Computed values

compound, space group, case, experiment, theory, remark, theoretical energy band gap [eV]
C4H10NO5Re, Pca21, at 1.5 GPa, -, HSEsol+SOC, -, 5.18
Cs₂S₂Se, Cmc2₁, -1% uniaxial strain along [001], -, r2SCAN meta-GGA, -, 1.45
FeS, P-6m2, -, FeS (phase not stated): band gap 0.1 eV, DFT-LDA, not the ground state, 0.00
C₄H₁₂Cl₂PtS₂, P2₁/c, at 1 GPa, -, rMGGAC, -, 3.29